[r2SCAN] Hf4GePN2 in No. 187: ρλ along the worst axis = 35.9 ×10⁻¹⁶ Ω m²
[r2SCAN+rVV10] Sr2SnTe3 in No. 71: average volume per atom = 36 Å³ per atom
[r2SCAN+rVV10 shifted to the HSE06 gap] Cs2CoPd2Se4 in No. 69: RI (long-wavelength limit) = 2.59, ε∞ = 6.70, RI at 589 nm = 3.20, static electronic birefringence = 0.184, birefringence value (Δn) at λ = 589 nm = 0.631, energy at which direct absorption first reaches 1 per micrometre = 2.11 eV
[r2SCAN] Sr2CaWO6 in No. 12: absolute value of eQV_zz/h at the calcium nucleus = 1.35 MHz, highest NQR transition frequency for Ca = 0.289 MHz, principal component of the electric field gradient at the tungsten site = 2.99 ×10²¹ V/m², (Vxx − Vyy)/Vzz at the W site = 0.91